{"compound": "Rh₄Mg₈B", "space_group": "Fd-3m, no. 227", "method": "DFT (r2SCAN)", "vibrational Helmholtz free energy at 50 K [meV/atom]": 39, "vibrational Helmholtz free energy at 100 K [meV/atom]": 36, "vibrational Helmholtz free energy at 200 K [meV/atom]": 20, "vibrational Helmholtz free energy at 298 K [meV/atom]": -6, "vibrational Helmholtz free energy at 600 K [meV/atom]": -127, "vibrational Helmholtz free energy at 1000 K [meV/atom]": -345}
{"compound": "Zn₄KSbO₇", "space_group": "P6₃mc, no. 186", "method": "DFT (r2SCAN)", "vibrational Helmholtz free energy at 50 K [meV/atom]": 60, "vibrational Helmholtz free energy at 100 K [meV/atom]": 58, "vibrational Helmholtz free energy at 200 K [meV/atom]": 46, "vibrational Helmholtz free energy at 298 K [meV/atom]": 27, "vibrational Helmholtz free energy at 600 K [meV/atom]": -70, "vibrational Helmholtz free energy at 1000 K [meV/atom]": -254}
{"compound": "CaB₂S₄", "space_group": "Cccm, no. 66", "method": "DFT (r2SCAN)", "vibrational Helmholtz free energy at 50 K [meV/atom]": 66, "vibrational Helmholtz free energy at 100 K [meV/atom]": 65, "vibrational Helmholtz free energy at 200 K [meV/atom]": 55, "vibrational Helmholtz free energy at 298 K [meV/atom]": 38, "vibrational Helmholtz free energy at 600 K [meV/atom]": -49, "vibrational Helmholtz free energy at 1000 K [meV/atom]": -221}
{"compound": "MnZnF₆", "space_group": "R-3, no. 148", "method": "r2SCAN+U", "vibrational Helmholtz free energy at 50 K [meV/atom]": 58, "vibrational Helmholtz free energy at 100 K [meV/atom]": 57, "vibrational Helmholtz free energy at 200 K [meV/atom]": 46, "vibrational Helmholtz free energy at 298 K [meV/atom]": 28, "vibrational Helmholtz free energy at 600 K [meV/atom]": -67, "vibrational Helmholtz free energy at 1000 K [meV/atom]": -249}
{"compound": "Ga₃AsTeSe₂", "space_group": "Cm, no. 8", "method": "r2SCAN+rVV10", "vibrational Helmholtz free energy at 50 K [meV/atom]": 28, "vibrational Helmholtz free energy at 100 K [meV/atom]": 23, "vibrational Helmholtz free energy at 200 K [meV/atom]": 1, "vibrational Helmholtz free energy at 298 K [meV/atom]": -32, "vibrational Helmholtz free energy at 600 K [meV/atom]": -176, "vibrational Helmholtz free energy at 1000 K [meV/atom]": -426}
{"compound": "Na2Al2TeS3", "space_group": "C2", "method": "r2SCAN+rVV10", "vibrational Helmholtz free energy at 50 K [meV/atom]": 40, "vibrational Helmholtz free energy at 100 K [meV/atom]": 36, "vibrational Helmholtz free energy at 200 K [meV/atom]": 18, "vibrational Helmholtz free energy at 298 K [meV/atom]": -10, "vibrational Helmholtz free energy at 600 K [meV/atom]": -135, "vibrational Helmholtz free energy at 1000 K [meV/atom]": -360}
{"compound": "CaBa₂B₆O₁₂", "space_group": "R-3c, no. 167", "method": "DFT (r2SCAN)", "vibrational Helmholtz free energy at 50 K [meV/atom]": 106, "vibrational Helmholtz free energy at 100 K [meV/atom]": 105, "vibrational Helmholtz free energy at 200 K [meV/atom]": 96, "vibrational Helmholtz free energy at 298 K [meV/atom]": 81, "vibrational Helmholtz free energy at 600 K [meV/atom]": 7, "vibrational Helmholtz free energy at 1000 K [meV/atom]": -141}
{"compound": "PdRb₂F₆", "space_group": "Fm-3m, no. 225", "method": "DFT (r2SCAN)", "vibrational Helmholtz free energy at 50 K [meV/atom]": 45, "vibrational Helmholtz free energy at 100 K [meV/atom]": 40, "vibrational Helmholtz free energy at 200 K [meV/atom]": 21, "vibrational Helmholtz free energy at 298 K [meV/atom]": -7, "vibrational Helmholtz free energy at 600 K [meV/atom]": -133, "vibrational Helmholtz free energy at 1000 K [meV/atom]": -357}
{"compound": "Ga₂PbO₄", "space_group": "Ama2, no. 40", "method": "DFT (r2SCAN)", "vibrational Helmholtz free energy at 50 K [meV/atom]": 61, "vibrational Helmholtz free energy at 100 K [meV/atom]": 58, "vibrational Helmholtz free energy at 200 K [meV/atom]": 45, "vibrational Helmholtz free energy at 298 K [meV/atom]": 24, "vibrational Helmholtz free energy at 600 K [meV/atom]": -78, "vibrational Helmholtz free energy at 1000 K [meV/atom]": -269}
{"compound": "CuSb₆O₁₆S₂", "space_group": "P-1, no. 2", "method": "r2SCAN+rVV10", "vibrational Helmholtz free energy at 50 K [meV/atom]": 72, "vibrational Helmholtz free energy at 100 K [meV/atom]": 69, "vibrational Helmholtz free energy at 200 K [meV/atom]": 57, "vibrational Helmholtz free energy at 298 K [meV/atom]": 38, "vibrational Helmholtz free energy at 600 K [meV/atom]": -57, "vibrational Helmholtz free energy at 1000 K [meV/atom]": -236}
{"compound": "Ga₂S₃ (gallium sesquisulfide)", "space_group": "Cmc2₁, no. 36", "method": "r2SCAN+rVV10", "vibrational Helmholtz free energy at 50 K [meV/atom]": 41, "vibrational Helmholtz free energy at 100 K [meV/atom]": 38, "vibrational Helmholtz free energy at 200 K [meV/atom]": 23, "vibrational Helmholtz free energy at 298 K [meV/atom]": -2, "vibrational Helmholtz free energy at 600 K [meV/atom]": -119, "vibrational Helmholtz free energy at 1000 K [meV/atom]": -333}
{"compound": "Au₃Rb₅O₂", "space_group": "Pbam, no. 55", "method": "r2SCAN+rVV10", "vibrational Helmholtz free energy at 50 K [meV/atom]": 20, "vibrational Helmholtz free energy at 100 K [meV/atom]": 10, "vibrational Helmholtz free energy at 200 K [meV/atom]": -24, "vibrational Helmholtz free energy at 298 K [meV/atom]": -69, "vibrational Helmholtz free energy at 600 K [meV/atom]": -251, "vibrational Helmholtz free energy at 1000 K [meV/atom]": -552}
{"compound": "MnLiAs", "space_group": "P4/nmm, no. 129", "method": "DFT (r2SCAN)", "vibrational Helmholtz free energy at 50 K [meV/atom]": 38, "vibrational Helmholtz free energy at 100 K [meV/atom]": 36, "vibrational Helmholtz free energy at 200 K [meV/atom]": 21, "vibrational Helmholtz free energy at 298 K [meV/atom]": -4, "vibrational Helmholtz free energy at 600 K [meV/atom]": -123, "vibrational Helmholtz free energy at 1000 K [meV/atom]": -338}
{"compound": "YGeF₇", "space_group": "P2₁/c, no. 14", "method": "DFT (r2SCAN)", "vibrational Helmholtz free energy at 50 K [meV/atom]": 58, "vibrational Helmholtz free energy at 100 K [meV/atom]": 56, "vibrational Helmholtz free energy at 200 K [meV/atom]": 46, "vibrational Helmholtz free energy at 298 K [meV/atom]": 27, "vibrational Helmholtz free energy at 600 K [meV/atom]": -68, "vibrational Helmholtz free energy at 1000 K [meV/atom]": -250}
{"compound": "TlCl2", "space_group": "I41/a", "method": "r2SCAN+rVV10", "vibrational Helmholtz free energy at 50 K [meV/atom]": 19, "vibrational Helmholtz free energy at 100 K [meV/atom]": 9, "vibrational Helmholtz free energy at 200 K [meV/atom]": -24, "vibrational Helmholtz free energy at 298 K [meV/atom]": -69, "vibrational Helmholtz free energy at 600 K [meV/atom]": -249, "vibrational Helmholtz free energy at 1000 K [meV/atom]": -548}
{"compound": "C₈H₄N₂O₂", "space_group": "P2₁/c, no. 14", "method": "r2SCAN+rVV10", "vibrational Helmholtz free energy at 50 K [meV/atom]": 190, "vibrational Helmholtz free energy at 100 K [meV/atom]": 189, "vibrational Helmholtz free energy at 200 K [meV/atom]": 183, "vibrational Helmholtz free energy at 298 K [meV/atom]": 175, "vibrational Helmholtz free energy at 600 K [meV/atom]": 130, "vibrational Helmholtz free energy at 1000 K [meV/atom]": 33}
{"compound": "MnK₆Te₄", "space_group": "P6₃mc, no. 186", "method": "r2SCAN+rVV10", "vibrational Helmholtz free energy at 50 K [meV/atom]": 17, "vibrational Helmholtz free energy at 100 K [meV/atom]": 9, "vibrational Helmholtz free energy at 200 K [meV/atom]": -22, "vibrational Helmholtz free energy at 298 K [meV/atom]": -64, "vibrational Helmholtz free energy at 600 K [meV/atom]": -239, "vibrational Helmholtz free energy at 1000 K [meV/atom]": -531}
{"compound": "ordered Hg₀.₅Zn₀.₅S", "space_group": "I-42d, no. 122", "method": "DFT (r2SCAN)", "vibrational Helmholtz free energy at 50 K [meV/atom]": 32, "vibrational Helmholtz free energy at 100 K [meV/atom]": 26, "vibrational Helmholtz free energy at 200 K [meV/atom]": 3, "vibrational Helmholtz free energy at 298 K [meV/atom]": -29, "vibrational Helmholtz free energy at 600 K [meV/atom]": -173, "vibrational Helmholtz free energy at 1000 K [meV/atom]": -422}
{"compound": "Sr6MnN5", "space_group": "P63/mcm", "method": "DFT (r2SCAN)", "vibrational Helmholtz free energy at 50 K [meV/atom]": 44, "vibrational Helmholtz free energy at 100 K [meV/atom]": 40, "vibrational Helmholtz free energy at 200 K [meV/atom]": 24, "vibrational Helmholtz free energy at 298 K [meV/atom]": -1, "vibrational Helmholtz free energy at 600 K [meV/atom]": -120, "vibrational Helmholtz free energy at 1000 K [meV/atom]": -336}
{"compound": "YAgW2O8", "space_group": "P2/c", "method": "DFT (r2SCAN)", "vibrational Helmholtz free energy at 50 K [meV/atom]": 66, "vibrational Helmholtz free energy at 100 K [meV/atom]": 64, "vibrational Helmholtz free energy at 200 K [meV/atom]": 52, "vibrational Helmholtz free energy at 298 K [meV/atom]": 32, "vibrational Helmholtz free energy at 600 K [meV/atom]": -64, "vibrational Helmholtz free energy at 1000 K [meV/atom]": -245}
{"compound": "GaInAg₂S₄", "space_group": "I-4, no. 82", "method": "DFT (r2SCAN)", "vibrational Helmholtz free energy at 50 K [meV/atom]": 33, "vibrational Helmholtz free energy at 100 K [meV/atom]": 27, "vibrational Helmholtz free energy at 200 K [meV/atom]": 5, "vibrational Helmholtz free energy at 298 K [meV/atom]": -28, "vibrational Helmholtz free energy at 600 K [meV/atom]": -170, "vibrational Helmholtz free energy at 1000 K [meV/atom]": -417}
{"compound": "Hf(CN₂)₂ (hafnium carbodiimide)", "space_group": "Pbcn, no. 60", "method": "DFT (r2SCAN)", "vibrational Helmholtz free energy at 50 K [meV/atom]": 113, "vibrational Helmholtz free energy at 100 K [meV/atom]": 111, "vibrational Helmholtz free energy at 200 K [meV/atom]": 102, "vibrational Helmholtz free energy at 298 K [meV/atom]": 86, "vibrational Helmholtz free energy at 600 K [meV/atom]": 8, "vibrational Helmholtz free energy at 1000 K [meV/atom]": -144}
{"compound": "Pd5ZnP", "space_group": "P4/mmm", "method": "DFT (r2SCAN)", "vibrational Helmholtz free energy at 50 K [meV/atom]": 29, "vibrational Helmholtz free energy at 100 K [meV/atom]": 25, "vibrational Helmholtz free energy at 200 K [meV/atom]": 4, "vibrational Helmholtz free energy at 298 K [meV/atom]": -27, "vibrational Helmholtz free energy at 600 K [meV/atom]": -166, "vibrational Helmholtz free energy at 1000 K [meV/atom]": -410}
{"compound": "Gd₂BaS₄", "space_group": "Pnma, no. 62", "method": "r2SCAN+rVV10", "vibrational Helmholtz free energy at 50 K [meV/atom]": 31, "vibrational Helmholtz free energy at 100 K [meV/atom]": 27, "vibrational Helmholtz free energy at 200 K [meV/atom]": 7, "vibrational Helmholtz free energy at 298 K [meV/atom]": -23, "vibrational Helmholtz free energy at 600 K [meV/atom]": -159, "vibrational Helmholtz free energy at 1000 K [meV/atom]": -398}